With r2SCAN meta-GGA, we obtain for tetragonal B7NP6 (space group I-4m2, #119) (-3.6% uniaxial strain along [001]) a strain energy per atom of 15.87 meV atom⁻¹ and a uniaxial stress (tension positive) of -12.75 GPa.
With r2SCAN+SOC, we obtain for rhombohedral LiScAlBiO6 (space group R3, #146) (-1.5% uniaxial strain along [1-100]) a strain energy per atom of 1.520 meV atom⁻¹ and a uniaxial stress (tension positive) of -2.978 GPa.
With MACE-MPA-0 (machine-learned potential), we obtain for tetragonal MgB2GeN4 (space group I-42m, #121) (-2.4% uniaxial strain along [100]) a strain energy per atom of 3.264 meV atom⁻¹ and a uniaxial stress (tension positive) of -4.984 GPa.
Calculations on FeSi-type RuSi (space group P213) (+2.25% biaxial strain in the (001) plane) with r2SCAN meta-GGA yield a strain energy per atom of 11.82 meV atom⁻¹ and a mean in-plane normal stress in the tension-positive convention of 6.467 GPa.
With r2SCAN meta-GGA, we obtain for Al5Sb3As2 (space group Cm) (+1.5% biaxial strain in the (001) plane) a strain energy per atom of 4.186 meV atom⁻¹ and a mean in-plane normal stress in the tension-positive convention of 1.651 GPa.
With optB88-vdW, we obtain for rhombohedral Mg2Cd3S3Se2 (space group R3m, #160) (-3% biaxial strain in the (0001) plane) a strain energy per atom of 13.40 meV atom⁻¹ and a mean in-plane normal stress in the tension-positive convention of -2.769 GPa.
Calculations on baddeleyite-type titania (space group P21/c, #14) (+1.5% shear strain between [100] and [010]) with PET-OMat-S (machine-learned potential) yield a strain energy per atom of 0.677 meV atom⁻¹ and a shear stress σs of 1.472 GPa.
Calculations on monoclinic Ba3Sr3As2PBr3 (space group Cm, #8) (+1.2% biaxial strain in the (010) plane) with DFT (PBEsol) yield a strain energy per atom of 1.663 meV atom⁻¹ and a mean in-plane normal stress in the tension-positive convention of 0.640 GPa.
With PET-OMAD-S (machine-learned potential), we obtain for CuBS2 (space group I-42d) (+1.5% biaxial strain in the (100) plane) a strain energy per atom of 3.329 meV atom⁻¹ and a mean in-plane normal stress in the tension-positive convention of 2.585 GPa.
With EAM (force field), we obtain for L12 titanium trialuminide (space group Pm-3m, #221) (+1% biaxial strain in the (001) plane) a strain energy per atom of 1.697 meV atom⁻¹ and a mean in-plane normal stress in the tension-positive convention of 1.591 GPa.
Calculations on InAl3PAs3 (space group Pmm2) (-1% uniaxial strain along [010]) with DFT (PBEsol) yield a strain energy per atom of 0.741 meV atom⁻¹ and a uniaxial stress (tension positive) of -1.018 GPa.
Calculations on CaPb2SnTe4 (space group P2/m) (+1.2% uniaxial strain along [001]) with PET-OMat-S (machine-learned potential) yield a strain energy per atom of 0.577 meV atom⁻¹ and a uniaxial stress (tension positive) of 0.459 GPa.
With DFT (PBEsol), we obtain for Ag3PS4 (space group Pmn21) (+0.5% biaxial strain in the (001) plane) a strain energy per atom of 0.261 meV atom⁻¹ and a mean in-plane normal stress in the tension-positive convention of 0.400 GPa.
With r2SCAN+D3(BJ), we obtain for SeO2 (space group Pmc21) (+3% uniaxial strain along [010]) a strain energy per atom of 1.259 meV atom⁻¹ and a uniaxial stress (tension positive) of 0.940 GPa.
With r2SCAN+rVV10, we obtain for hexagonal SiC (carborundum) (space group P-6m2, #187) (+1% uniaxial strain along [11-20]) a strain energy per atom of 2.100 meV atom⁻¹ and a uniaxial stress (tension positive) of 4.813 GPa.
With DFT-LDA, we obtain for trigonal Ga2NAs (space group P3m1, #156) (+1.5% biaxial strain in the (11-20) plane) a strain energy per atom of 3.803 meV atom⁻¹ and a mean in-plane normal stress in the tension-positive convention of 2.740 GPa.
Calculations on NiPtF6 (space group R-3) (+1.5% biaxial strain in the (10-10) plane, other dimensions held) with SevenNet-0 (machine-learned potential) yield a strain energy per atom of 1.926 meV atom⁻¹ and a mean in-plane normal stress in the tension-positive convention of 1.545 GPa.
Calculations on monoclinic IO2F (iodine dioxide fluoride) (space group Cc, #9) (+1% biaxial strain in the (010) plane) with rVV10 yield a strain energy per atom of 0.459 meV atom⁻¹ and a mean in-plane normal stress in the tension-positive convention of 0.452 GPa.
With PET-MAD-S 1.6+D3(BJ) (machine-learned potential), we obtain for tetragonal zirconium oxide (-2% uniaxial strain along [001]) a strain energy per atom of 4.285 meV atom⁻¹ and a uniaxial stress (tension positive) of -6.332 GPa.
Calculations on orthorhombic ordered Mg0.5Zn0.5O (space group Cmmm, #65) (+0.75% biaxial strain in the (001) plane) with PET-OMAD-S (machine-learned potential) yield a strain energy per atom of 0.539 meV atom⁻¹ and a mean in-plane normal stress in the tension-positive convention of 0.935 GPa.
Calculations on tetragonal Cs2PoBrCl5 (space group I4mm, #107) (+3% biaxial strain in the (100) plane, other dimensions held) with PET-MAD-S 1.6 (machine-learned potential) yield a strain energy per atom of 4.929 meV atom⁻¹ and a mean in-plane normal stress in the tension-positive convention of 0.709 GPa.
With SCAN+rVV10, we obtain for MgHgO2 (space group R-3m) (+1% uniaxial strain along [1-100]) a strain energy per atom of 0.441 meV atom⁻¹ and a uniaxial stress (tension positive) of 1.381 GPa.
With PET-OMAD-S (machine-learned potential), we obtain for hexagonal LuAuGe (space group P63mc, #186) (-1% uniaxial strain along [1-100]) a strain energy per atom of 0.643 meV atom⁻¹ and a uniaxial stress (tension positive) of -1.069 GPa.
With AM05, we obtain for tetragonal Sr4Ti3O10 (space group I4/mmm, #139) (+1% biaxial strain in the (001) plane) a strain energy per atom of 2.216 meV atom⁻¹ and a mean in-plane normal stress in the tension-positive convention of 3.017 GPa.
Calculations on triclinic GaB4As3PSb (space group P1, #1) (-2.4% uniaxial strain along [100]) with DFT (PBEsol) yield a strain energy per atom of 5.158 meV atom⁻¹ and a uniaxial stress (tension positive) of -4.394 GPa.
With DFT (PBEsol), we obtain for trigonal Cs2Y2S3Te (space group P3m1, #156) (-4.5% biaxial strain in the (0001) plane) a strain energy per atom of 33.78 meV atom⁻¹ and a mean in-plane normal stress in the tension-positive convention of -4.264 GPa.
Calculations on tetragonal AlBN2 (space group P-4m2, #115) (+0.75% biaxial strain in the (110) plane) with DFT-LDA yield a strain energy per atom of 1.314 meV atom⁻¹ and a mean in-plane normal stress in the tension-positive convention of 3.510 GPa.
Calculations on trigonal Cs2LiInCl6 (space group P-3m1, #164) (+0.75% uniaxial strain along [1-100]) with PET-OMat-S (machine-learned potential) yield a strain energy per atom of 0.110 meV atom⁻¹ and a uniaxial stress (tension positive) of 0.149 GPa.
Calculations on hexagonal MgCN2 (magnesium carbodiimide) (space group P63/mmc, #194) (+2.25% shear strain between [1-100] and [0001]) with DFT (PBEsol) yield a strain energy per atom of 0.046 meV atom⁻¹ and a shear stress σs of 0.073 GPa.
With Hartree-Fock+SOC, we obtain for tetragonal TaP (tantalum monophosphide) (space group I41md, #109) (+1.6% biaxial strain in the (001) plane, other dimensions held) a strain energy per atom of 14.01 meV atom⁻¹ and a mean in-plane normal stress in the tension-positive convention of 8.245 GPa.
With r2SCAN+rVV10, we obtain for rhombohedral Ag2ZrCl6 (space group R-3, #148) (+2% biaxial strain in the (0001) plane) a strain energy per atom of 2.240 meV atom⁻¹ and a mean in-plane normal stress in the tension-positive convention of 0.726 GPa.
With DFT (PBEsol), we obtain for monoclinic ordered PbSe0.8Te0.2 (space group C2/m, #12) (+1.5% uniaxial strain along [001], other dimensions held) a strain energy per atom of 1.483 meV atom⁻¹ and a uniaxial stress (tension positive) of 1.073 GPa.